Calculated properties

Q: What does HSE06 give for a near-interface Ga dangling bond (3 × N back bonds) with SH added, SiO2 on polar Al0.25Ga0.75N faces (site in Al0.25Ga0.75N, distance to interface 1 = 0.6 Å, Al0.25Ga0.75N(0001) metal face next to SiO2) (remark: one site in one model; the passivant also bonds to other atoms; the passivant doesn't stay bonded at the defect; the defect moves or rebonds away from this site; its depth differs with its charge)?
A: The integrated spin density in charge state +1 is 1 μB and the largest Hirshfeld atomic magnetic moment, on S, in charge state +1 is 0.56 μB.

Task: estimate the HSE06 result for Si on Ge's site in free-standing monolayer GeSe (puckered) (remark: such sites, shapes and spins missed their lab check).
Answer: N_↑ − N_↓ (q = -2) 0.0 μB, shortest Si–Se interatomic distance at charge -2 2.26 Å and atomic charge of Si by Bader partitioning, total charge -2 1.39 e

Q: What does r2SCAN give for an extra W atom in hydrogenated amorphous silicon carbide (SiC:H) with 42% H (charge +2, mean over cells' lowest sites) (remark: the glass is a bond-switching model)?
A: The net magnetic moment (spin) is 0.0 μB.

Q: What does HSE06 give for In on Hf's site near the interface of amorphous HfO2 on amorphous InGaZnO4 (1.5 Å into the amorphous HfO2 from interface 1, at a site bonded to 6 O) (remark: one site in one model)?
A: The integrated spin density in charge state 0 is 1 μB, the nearest-neighbor distance of the In atom, to O, charge state 0 is 2.039 Å, the IAO charge on the indium atom (q = 0) is 1.19 e and the largest Hirshfeld atomic magnetic moment, on O, in charge state 0 is 0.80 μB.

Q: What does HSE06 give for 2 H added to a regular Si-Si bond near the interface of SiO2 on Si-strained Si0.75Ge0.25(001) (in the Si0.75Ge0.25, 1.6 Å away from interface 1) (remark: one site in one model; the defect moves or rebonds away from this site)?
A: The integrated spin density in charge state +2 is 0.00 μB.

Q: What does HSE06 give for a C vacancy near the interface of SiO2 on the (1-100) face of 4H-SiC (in 4H-SiC, 1.2 Å from interface 2, site coordinated by 4 Si) (remark: one site in one model; the carrier is trapped on other atoms nearby; involves a charge that breaks a bond of the interface's own)?
A: The integrated spin density in charge state -2 is 0.00 μB and the shortest Si-Si distance across the vacancy in charge state -2 is 2.55 Å.

Task: estimate the HSE06 result for interstitial H near the interface of ZrO2/SiO2 on Si(001) (1.3 Å into the amorphous SiO2 from interface 1, the upper (001) face of Si against SiO2, bonded to 1 O at charge +1, bonded to 1 Si at charge -1) (remark: one site in one model).
Answer: integrated spin density in charge state +1 0.00 μB, nearest-neighbor distance of the H atom, to O, charge state +1 0.994 Å and IAO charge on the hydrogen atom (q = +1) 0.39 e

Task: estimate the HSE06 result for an O vacancy with added 2 H near the interface of HfO2/SiO2 on Si(001) (model 2) (at a depth of 0.0 Å in Si, measured from interface 1 between its upper (001) face and SiO2) (remark: one site in one model).
Answer: integrated spin density in charge state +1 1 μB and largest Hirshfeld atomic magnetic moment, on Si, in charge state +1 0.47 μB

Q: What does HSE06 give for near-interfacial H_i defect in an a-HfO2/a-Al2O3 stack (depth of 1.1 Å in amorphous Al2O3 from interface 1, 1 O neighbor(s) in charge state +1, 1 Al and 1 Hf neighbor(s) in charge state -1) (remark: one site in one model; its depth differs with its charge)?
A: The integrated spin density in charge state +1 is 0.00 μB, the nearest-neighbor distance of the H atom, to O, charge state +1 is 0.982 Å and the IAO charge on the hydrogen atom (q = +1) is 0.36 e.

Task: estimate the HSE06 result for a Si vacancy near the interface of Al2O3 on the (0001) face of 4H-SiC (4H-SiC(0001) Si face against Al2O3, interface 1, 5.9 Å into the 4H-SiC, 4 C nearest neighbours) (remark: one site in one model; the defect moves or rebonds away from this site).
Answer: integrated spin density in charge state 0 2 μB, shortest C-C distance across the vacancy in charge state 0 1.56 Å and largest Hirshfeld atomic magnetic moment, on C, in charge state 0 0.48 μB

Task: estimate the HSE06 result for V_O with 2 added H near the m-HfO2(001)/a-SiO2 interface (defect depth 0.2 Å from interface 1, host m-HfO2) (remark: one site in one model).
Answer: integrated spin density in charge state -2 0.00 μB

Q: What does HSE06 give for an O vacancy near the interface of amorphous La2O3 on amorphous SiO2 (4.9 Å into the amorphous La2O3 from interface 1, at a site bonded to 4 La) (remark: one site in one model)?
A: The integrated spin density in charge state -2 is 0.00 μB, the shortest La-La distance across the vacancy in charge state -2 is 4.63 Å and the largest Hirshfeld atomic magnetic moment, on La, in charge state -2 is 0.07 μB.

Task: estimate the HSE06+D3(BJ) result for a regular Sn-Al bond with added 2 F near the interface of amorphous Al2O3 on SnO(001) (in the SnO, 0.7 Å away from interface 1) (remark: one site in one model).
Answer: integrated spin density in charge state 0 0.00 μB

Q: What does HSE06 give for Pt on Si's site near the interface of pseudomorphic Si0.75Ge0.25 on Si(001) (2.1-Å depth into Si0.75Ge0.25 relative to interface 1, bonded to 4 Si atoms) (remark: one site in one model)?
A: The integrated spin density in charge state +2 is 0.00 μB, the nearest-neighbor distance of the Pt atom, to Si, charge state +2 is 2.357 Å and the IAO charge on the platinum atom (q = +2) is 0.26 e.

Task: estimate the HSE06 result for near-interfacial H_i defect in an a-Al2O3/a-SiO2 stack (depth of 4.7 Å in amorphous SiO2 from interface 1, 1 O neighbor(s) in charge state +1, 1 Si neighbor(s) in charge state -1) (remark: one site in one model).
Answer: integrated spin density in charge state +1 0.00 μB, nearest-neighbor distance of the H atom, to O, charge state +1 0.967 Å and IAO charge on the hydrogen atom (q = +1) 0.41 e

Q: What does HSE06 give for a V_Si-2H complex near the Si2N2O/Si(001) interface (3.5 angstroms inside the silicon from interface 1) (remark: one site in one model; a broken-symmetry spin state)?
A: The integrated spin density in charge state 0 is 0.00 μB and the largest Hirshfeld atomic magnetic moment, on Si, in charge state 0 is -0.53 μB.

Q: What does HSE06 give for substitutional Ga on the Si site near the interface of Si3N4 on the polar faces of Al0.25Ga0.75N (interface 1, a-Si3N4 on the metal face of Al0.25Ga0.75N(0001), 1.7 Å into the Si3N4, site coordinated by 4 N) (remark: one site in one model)?
A: The integrated spin density in charge state -1 is 0.00 μB, the nearest-neighbor distance of the Ga atom, to N, charge state -1 is 1.866 Å and the IAO charge on the gallium atom (q = -1) is 0.87 e.

Task: estimate the HSE06 result for free-standing TiS3 monolayer with an Ti adatom (remark: the same atoms are lower as another defect; the spin is unsure; such sites, shapes and spins missed their lab check).
Answer: N_↑ − N_↓ (q = 0) 2 μB

Q: What does HSE06 give for N replacing O near the interface of an amorphous HfO2 layer on amorphous InGa3Zn2O8 (6.4 Å from interface 1 in a-InGa3Zn2O8, coordinated by 2 Ga and 1 In) (remark: one site in one model)?
A: The integrated spin density in charge state 0 is 1 μB, the nearest-neighbor distance of the N atom, to Ga, charge state 0 is 1.905 Å, the IAO charge on the nitrogen atom (q = 0) is -0.62 e and the largest Hirshfeld atomic magnetic moment, on N, in charge state 0 is 0.78 μB.

Q: What does HSE06 give for interstitial Si near the interface of SiO2 on Si(001) (model 3) (depth of 1.0 Å in amorphous SiO2 from interface 1, 3 O neighbor(s) in charge state +2, 1 H and 3 Si neighbor(s) in charge state 0) (remark: one site in one model)?
A: The integrated spin density in charge state +2 is 0.00 μB, the nearest-neighbor distance of the Si atom, to O, charge state +2 is 1.852 Å and the IAO charge on the silicon atom (q = +2) is 0.93 e.

Task: estimate the HSE06 result for substitutional Ga on the Si site near the interface of Si3N4 on the polar faces of GaN (depth 4.0 Å in a-Si3N4 from interface 1 with the Ga face (0001) of GaN, site with 4 N neighbours) (remark: one site in one model).
Answer: integrated spin density in charge state 0 1 μB, nearest-neighbor distance of the Ga atom, to N, charge state 0 1.811 Å, IAO charge on the gallium atom (q = 0) 0.89 e and largest Hirshfeld atomic magnetic moment, on N, in charge state 0 0.55 μB

Q: What does HSE06 give for an O vacancy with added NH near the interface of amorphous Al2O3 on β-Ga2O3(-201) (1.1 Å into the a-Al2O3 from interface 1) (remark: one site in one model; the passivant doesn't stay bonded at the defect)?
A: The integrated spin density in charge state +1 is 1 μB and the largest Hirshfeld atomic magnetic moment, on N, in charge state +1 is 0.76 μB.

Task: estimate the HSE06 result for substitutional N on the O site near the interface of SiO2 on the polar faces of GaN (depth 6.0 Å in a-SiO2 from interface 2 with the N face (000-1) of GaN, site with 2 Si neighbours) (remark: one site in one model).
Answer: integrated spin density in charge state +1 2 μB, nearest-neighbor distance of the N atom, to Si, charge state +1 1.839 Å, IAO charge on the nitrogen atom (q = +1) -0.32 e and largest Hirshfeld atomic magnetic moment, on N, in charge state +1 1.59 μB

Q: What does HSE06 give for a regular Ge-Ge bond with added 2 F near the interface of GeO2 on Ge(001) (1.1 angstroms inside the germanium from interface 1) (remark: one site in one model)?
A: The integrated spin density in charge state 0 is 0.00 μB.

Task: estimate the HSE06 result for N replacing O near the interface of an amorphous Al2O3 layer on amorphous InGaZn4O7 (a-InGaZn4O7 side, 1.0 Å from interface 1, local coordination 1 Al + 2 Ga + 1 Zn) (remark: one site in one model).
Answer: integrated spin density in charge state +4 1 μB, nearest-neighbor distance of the N atom, to O, charge state +4 1.313 Å, IAO charge on the nitrogen atom (q = +4) 0.13 e and largest Hirshfeld atomic magnetic moment, on N, in charge state +4 0.52 μB

Task: estimate the HSE06 result for an adatom of Ni on the Se face on free-standing monolayer MoSSe (Janus 2H) (remark: such sites, shapes and spins missed their lab check).
Answer: N_↑ − N_↓ (q = +1) 1 μB, shortest Ni–Se interatomic distance at charge +1 2.33 Å, height of the Ni atom above the outermost atomic plane (q = +1) 1.31 Å, atomic charge of Ni by Bader partitioning, total charge +1 0.53 e, N_↑ − N_↓ (q = 0) 0.0 μB and shortest Ni–Se interatomic distance at charge 0 2.20 Å

Q: What does HSE06 give for Si on Al's site near the interface of amorphous Al2O3 on amorphous InGa3Zn2O8 (1.9 Å into the amorphous Al2O3 from interface 2, at a site bonded to 4 O) (remark: one site in one model)?
A: The integrated spin density in charge state +1 is 0.00 μB, the nearest-neighbor distance of the Si atom, to O, charge state +1 is 1.581 Å and the IAO charge on the silicon atom (q = +1) is 1.78 e.

Q: What does r2SCAN give for a single interstitial W atom in a-Si2N2O (q = 0, mean over supercells) (remark: a learned potential made the glass; the guest binds to a flaw of the glass in some cells)?
A: The N↑ − N↓ in the initial state of migration is 2 μB, the shortest interatomic distance to W in the initial state of migration is 1.97 Å and the lattice strain energy of the amorphous network before the migration jump is 7.23 eV.

Q: What does HSE06 give for an O vacancy near the interface of HfO2 on GaAs(110) (0.8 Å into the amorphous HfO2 from interface 1, the upper (110) face of GaAs against HfO2, at a site bonded to 1 Ga + 2 Hf) (remark: one site in one model)?
A: The integrated spin density in charge state -1 is 1 μB, the min. Ga-Hf distance across vacancy (charge state -1) is 3.00 Å and the largest Hirshfeld atomic magnetic moment, on Ga, in charge state -1 is 0.27 μB.

Q: What does HSE06 give for an O monovacancy near the interface of ZnO(11-20) capped with amorphous Al2O3 (at a depth of 4.2 Å in amorphous Al2O3 from interface 1, 3-fold coordinated by Al) (remark: one site in one model)?
A: The integrated spin density in charge state +1 is 1 μB, the shortest Al-Al distance across the vacancy in charge state +1 is 3.13 Å and the largest Hirshfeld atomic magnetic moment, on Al, in charge state +1 is 0.32 μB.

Q: What does HSE06 give for C on S's site beside C on S's site across the layer in free-standing monolayer 2H-MoS2 (remark: such sites, shapes and spins missed their lab check)?
A: The N_↑ − N_↓ (q = +1) is 1 μB, the N_↑ − N_↓ (q = 0) is 0.0 μB, the N_↑ − N_↓ (q = -1) is 1 μB and the N_↑ − N_↓ (q = -2) is 0.0 μB.

Task: estimate the HSE06 result for oxygen vacancy near the a-La2O3/a-HfO2 interface (1.5 Å from interface 2 in a-La2O3, coordinated by 1 Hf and 2 La) (remark: one site in one model).
Answer: integrated spin density in charge state +1 1 μB, min. Hf-La distance across vacancy (charge state +1) 3.86 Å and largest Hirshfeld atomic magnetic moment, on Hf, in charge state +1 0.33 μB